First-principles data

InGa5As3P3 (P3m1) by PET-OMat-S+D3(BJ) (machine-learned potential) => c44 33.47 GPa
MgCdZn3Se5 (R3m) by MACE-MPA-0+D3(BJ) (machine-learned potential) => c44 14.70 GPa, VRH Poisson's ratio 0.347, longitudinal sound speed in the polycrystalline material 4.068 km/s, transverse sound velocity vt of the polycrystalline aggregate 1.967 km/s, Debye temperature from elastic wave velocities 226.3 K